First-principles data

H abstraction from CH<sub>3</sub>OH* forming CH<sub>2</sub>OH* and H* on Ru(0001) functionalized with 2.5 acac per nm², 1.59 nm² cell, acac: acetylacetonate by r2SCAN+rVV10//rev-vdW-DF2 (remark: not checked against measurements) => energy of reaction with all species adsorbed separately 0.02 eV
amorphous Ga-Zn oxide (Ga:Zn = 2:1), O atom (neighbours Ga at 1.83 Å (which has 4 O), Ga at 1.85 Å (4 O), Zn at 1.97 Å (4 O); 3.06 Å from the defect) at an O vacancy (charge +2; the missing O was bonded to 3 Ga; nearest metals Ga at 2.7 Å, Ga at 2.7 Å, Ga at 3.3 Å, Zn at 3.3 Å and Ga at 3.3 Å) by LAK with a full core hole on r2SCAN geometries (remark: such values missed their lab check; a learned potential made the glass) => oxygen K-edge absorption threshold shift ΔE relative to the same atom in the absence of the defect -0.12 eV, O K-edge NEXAFS centroid shift referenced to the same atom without the defect -0.01 eV
aqueous conversion of [Ce(C10H13N2O8)(H2O)2] (distorted dodecahedral, doublet, ligand bound by 2 amine N and 4 carboxyl O, protonated at carboxyl O) to [Ce(C10H13N2O8)] (octahedral, doublet, ligand bound by 2 amine N and 4 carboxyl O, protonated at carboxyl O), balanced by liquid water; ligand, in any protonation state: ethylenediaminetetraacetate by LC-ωPBE-D3(BJ)/SMD//B3LYP-D4 with no outer waters (remark: not checked against measurements) => standard Gibbs energy difference (products − reactants) at 25 °C 8.4 kJ mol⁻¹
a-In-Zn-O (cation ratio In:Zn = 5:1), O atom (bonded to 4 In; 3.51 Å from the defect) at interstitial H (charge -1; as H on metal; nearest metals In at 1.9 Å, In at 1.9 Å, In at 3.2 Å, In at 3.2 Å and In at 3.5 Å) by DFT (r2SCAN) (remark: not checked against measurements; a learned potential made the glass; usually not the lowest form at this charge; includes a lasting rearrangement of the glass; without the cell's charged background, about 0.2 eV higher per unit of positive charge; with the core hole its sign may differ) => ΔE<sub>B</sub>(O 1s, initial state) with respect to the pristine-film O average 0.45 eV, change in the atom's initial-state O 1s binding energy on introducing the defect -0.07 eV
initially bare Mo(110), then modified (added F: 4.8 per nm²), recoil ejection of MoF from the surface, kick along the outward normal to the group MoF as a whole with ligands that it shared with its neighbours, which has 10 Mo-Mo, 1 Mo-F and 2 F-Mo bonds to the surface and whose Mo lies 1.37 Å below the highest atom, 0.84 nm² cell at 0 K, one trajectory after a recoil of 9.81 eV by r2SCAN molecular dynamics => perpendicular kinetic energy E<sub>⊥</sub> of MoF at 14.33 fs 8.13 eV, perpendicular kinetic energy E<sub>⊥</sub> of MoF at 29.41 fs 5.87 eV, perpendicular kinetic energy E<sub>⊥</sub> of MoF at 46.13 fs 4.61 eV, perpendicular kinetic energy E<sub>⊥</sub> of MoF at 63.99 fs 3.63 eV, perpendicular kinetic energy E<sub>⊥</sub> of MoF at 86.7 fs 2.59 eV, perpendicular kinetic energy E<sub>⊥</sub> of MoF at 112.85 fs 1.72 eV
the reaction Ir(MeCp)(cod)* → Ir(MeCp)* + cod* on Ir(211), cod: 1,5-cyclooctadiene by harmonic transition-state theory on optB88-vdW//rev-vdW-DF2 (remark: the same calculation in rev-vdW-DF2 missed its lab check on barriers; an adsorbate's ring lies on the surface, and has nearly left its metal; DFT didn't follow the whole path; an earlier saddle may be higher) => log₁₀ of the forward rate constant k<sub>f</sub> (s⁻¹) at 200 °C 5.2, log₁₀ of the forward rate constant k<sub>f</sub> (s⁻¹) at 300 °C 6.7, log₁₀ of the forward rate constant k<sub>f</sub> (s⁻¹) at 400 °C 7.7
In_P point defect near the Al<sub>2</sub>O<sub>3</sub>/In-terminated InP(001) heterointerface, 7.8 Å into the InP from interface 2, the lower cation-terminated (001) face of InP against Al2O3, at a site bonded to 4 In by hybrid DFT (HSE06) (remark: one site in one model; includes a wider rearrangement of the stack; this method missed its lab check) => U_eff (q = +2) 0.28 eV
HfZrO<sub>4</sub> (No. 7), defect pair of a N-for-O substitution and a Ta-for-Hf substitution, polar orthorhombic phase, Hf and Zr in alternate (001) planes, charge 0, on the O site with 2 Hf at 2.13 to 2.25 Å and 2 Zr at 2.13 to 2.26 Å, atom: Ta with 1 N at 1.97 Å and 6 O at 1.98 to 2.22 Å, part of the defect by PBEsol ΔSCF on r2SCAN geometries (remark: such values missed their lab check, which had only other elements; the frozen core may make Ta's shifts 10 to 20% too large) => Ta 4f core-level shift with respect to Ta_Hf in the +1 charge state -0.75 eV
low-density a-InGaZnO<sub>4</sub> (ρ = 5.24 g/cm³), O atom (neighbours Ga at 1.94 Å (which has 3 O), Zn at 1.95 Å (4 O), In at 2.04 Å (5 O); 2.61 Å from the defect) at an O vacancy with one H 2.1 Å away (charge -1; as H on metal; the missing O was bonded to 2 Ga and 1 Zn; the metals nearest to the vacant site are Ga at 1.4 Å, Ga at 1.4 Å, Zn at 1.9 Å, Ga at 3.8 Å and In at 3.8 Å) by HSE06 on r2SCAN geometries (remark: such values missed their lab check; a learned potential made the glass; metals trap two of the electrons, and in HSE06 such forms are almost never as stable as charge +1) => C_Q(¹⁷O) 5.59 MHz, electric field gradient asymmetry parameter 0.56
polar Pca2_1 ZrO<sub>2</sub>(111) slab between the (0001) faces of two ruthenium electrodes shorted together, 6 cation planes thick, hcp Ru strained to fit the film, abrupt single-domain model, polarization counted from cubic fluorite, polarized from bottom to top, with one O vacancy just under cation plane 6 from the bottom (by its place in the cubic fluorite), on a site that is threefold in the bulk, one per 46 Å², neutral cell by RPBE on r2SCAN+rVV10 geometries (remark: not checked against measurements) => uncorrected vacancy formation energy referenced to O<sub>2</sub> at 0 K 4.12 eV
bilayer of MoSiGeN4 (N-Ge-N-Mo-N-Si-N from the bottom) on WSi2N4 in AbBcBbA CaAbAaC stacking, stacking notation starts at the bottom, capitals mark anions, common in-plane lattice imposed on the layers by DFT (LDA) (remark: not checked against measurements) => energy referenced to the AbBcBbA BcCaCcB stacking configuration 5.58 meV per unit cell, interlayer spacing d (between the facing atomic planes) 2.954 Å, electrostatic potential step Δφ across the slab (vacuum above minus below) 465.5 mV, rigid-layer shear mode frequency 14.1 cm-1, ω<sub>LBM</sub> (rigid layers) 24.6 cm-1
diamond cubic Si (Fd-3m), Pt on Si's site next to Se on Si's site, charge +1, spin 1/2, about C1 symmetry, nucleus: Si with 4 Si at 2.35 to 2.36 Å, 3.87 Å from the atom with the most spin by DD-PBE0 on HSE06 geometries (remark: sensitive to the k-mesh) => spin density integrated over the atom's Voronoi cell 0.045 electrons
bare Cu(111), band of the rock of CH3 bonded to Si (mixed with the antisymmetric Si-C stretch of CH3 bonded to Si; the 2nd highest in wavenumber of 3 such; 2 modes per cell) at the reacting site after the step SiMe3(NMe2) → SiMe3* + NMe2*, 0.9 nm² cell by r2SCAN+rVV10 (remark: not checked against measurements; the product may have lower forms) => IR intensity per cell with the field normal to the surface 0.1 km/mol
corundum (Al<sub>2</sub>O<sub>3</sub>), defect pair of a Zr-for-Al substitution and a Zr-for-Al substitution, charge -1, spin 1/2, about Ci symmetry, nucleus: Al with 6 O at 1.82 to 1.99 Å, 3.24 Å from the atom with the most spin, mean of 2 alike by hybrid DFT (HSE06) (remark: the isotropic part lacks core polarization) => isotropic component of the aluminum-27 hyperfine interaction 21.0 MHz, ²⁷Al dipolar hyperfine coupling b (A<sub>∥</sub> = a<sub>iso</sub> + 2b) 0.43 MHz
product complex of the gas-phase protolysis Al(CH3CH(CH3)O)(CH3)2 + CH3C(O)OH → Al(CH3C(O)O)(CH3)2 + CH3CH(CH3)OH, 2S+1 = 1 by ωB97X-D3(BJ) => r(H–O) for the bond made in the reaction 1.03 Å, H-O MBO (bond formed on reaction) 0.75
diffusion of the Ti vacancy along the Σ5 (210)[001] symmetric tilt grain boundary in rock-salt TiN by DFT (PBEsol) (remark: not checked against measurements) => segregation energy relative to the same defect in bulk TiN (negative = favourable) -0.31 eV
amorphous HfO<sub>2</sub> with 6.7 OH groups/nm², C atom (in a molecule with no bond to the surface; bonded to H, N and C; one of 2 alike) of intact adsorbed pyrrole, adsorbate coverage of 0.84 per nm² by r2SCAN on r2SCAN+rVV10 geometries (remark: one small patch, and a learned potential made the glass) => Bader charge on C in the ground state 0.27 e, QTAIM charge of C in the presence of the core hole, including the hole's charge -0.76 e, increase in the adsorbate's Bader electron population with the core hole (an overestimate of the charge transfer) 0.12, peak-to-peak variation of the initial-state carbon 1s shift among like atoms 0.13 eV
NiAl(100) slab with one H atom substituted at the Ni site 1.4 Å below its Al-terminated surface, H displaced to one side of the vacant site, energy includes forming the vacancy by r2SCAN+rVV10 on rescaled rev-vdW-DF2 geometries (remark: the same calculation in rev-vdW-DF2 missed its lab check on pure metals; the clean slab may be magnetic; metastable, as the impurity lies lower away from the site) => replacement energy of Ni by H, with ½ H<sub>2</sub>(g) as the H source and ferromagnetic solid Ni as the Ni reservoir 1.39 eV
(2×1)-reconstructed Ge(100) surface with each dimer capped by one OH and one H and all OH on the same side of the row, band of the bend of GeH bonded to three Ge (6 modes per cell) at the reacting site before the step O-H* + HfCl4 → O-HfCl3* + HCl, computational cell 1.3 nm² in area by DFT (PBEsol) (remark: not checked against measurements) => IR intensity per cell with the field normal to the surface 2.0 km/mol
zinc-blende GaAs (F-43m), S on As's site next to a vacancy of Ga, net spin 2 μB at charge 0 and 1 μB at charge -1 by DFT (r2SCAN) (remark: the spin is unsure; depends on the cell's size; such values missed their lab check) => 1D effective phonon energy ħΩ, charge 0, 0/-1 CCD 8 meV, Franck–Condon energy E<sub>FC</sub> in final charge state -1, from the ground-state geometry of initial charge state 0 0.07 eV, Huang–Rhys factor for lattice relaxation after the charge-state change 0 → -1, evaluated in charge state -1 4.7, 1D effective phonon energy ħΩ, charge -1, 0/-1 CCD 12 meV, FWHM at 0 K of the luminescence from electron capture by a centre of charge 0 0.09 eV
Si-Ge bond breaking by HF(aq) in SiGe modeled as a SiH<sub>2</sub>(GeH<sub>3</sub>)-GeH<sub>3</sub> cluster, 6 additional explicit water molecules, 1 M etchant, associative mechanism by LC-ωPBE-D3(BJ)/SMD//B3LYP-D4 (remark: this method missed its lab check) => Gibbs free energy of association of the separated reactants into the reactant complex at 25 °C 27.0 kJ mol⁻¹, ΔG‡(TS1) vs. separated reactants (Si–F formation, 25 °C) 75.3 kJ mol⁻¹, ΔG of the first intermediate (adduct) vs. separated reactants at 25 °C 73.3 kJ mol⁻¹, free energy of intermediate 2, with the bond cleaved and a new group on the centre, relative to the isolated reactants at 25 °C 110.6 kJ mol⁻¹, ΔG<sub>PC</sub> relative to isolated reactants (T = 25 °C) -19.8 kJ mol⁻¹
4H-SiC (No. 186), defect pair of a C-on-Si antisite defect and a Si-on-C antisite defect, 4H polytype, charge +1, spin 1/2, on the hexagonal site of C and the quasi-cubic site of Si, about Cs symmetry, nucleus: Si with 4 C at 1.88 to 1.90 Å, 4.84 Å from the atom with the most spin, mean of 2 alike by DD-PBE0 on HSE06 geometries (remark: rough, as it's sensitive to the k-mesh; the isotropic part lacks core polarization) => ²⁹Si isotropic hf coupling (A<sub>xx</sub> + A<sub>yy</sub> + A<sub>zz</sub>)/3 6.86 MHz, axial component b of the ²⁹Si hyperfine tensor (A∥ = a + 2b) -4.31 MHz
In-Ga-Zn oxide (amorphous, 2:1:1 metal atomic ratio), O atom (bonded to 3 In and 1 Ga; 3.28 Å from the defect) at interstitial H (charge -1; as H on metal; nearest metals In at 1.8 Å, In at 2.1 Å, In at 2.8 Å, Ga at 3.1 Å and In at 3.2 Å) by DFT (r2SCAN) (remark: not checked against measurements; a learned potential made the glass; usually not the lowest form at this charge; without the cell's charged background, about 0.2 eV higher per unit of positive charge; with the core hole its sign may differ) => ΔE<sub>B</sub>(O 1s, initial state) with respect to the pristine-film O average -0.16 eV, change in the atom's initial-state O 1s binding energy on introducing the defect -0.15 eV
bilayer of WSiGeN4 (N-Ge-N-W-N-Si-N from the bottom) on WSi2N4 with its upper layer shifted 1/6 of the cell's long diagonal from AbBcBbA AbBcBbA stacking, sites lettered from the bottom, anions in capitals, strained to a common lattice, AbBcBbA BcCaCcB is at 1/3 by r2SCAN+rVV10 (remark: not checked against measurements) => energy referenced to the AbBcBbA BcCaCcB stacking configuration 43.03 meV per unit cell, interlayer spacing d (between the facing atomic planes) 3.193 Å, electrostatic potential step Δφ across the slab (vacuum above minus below) 570.3 mV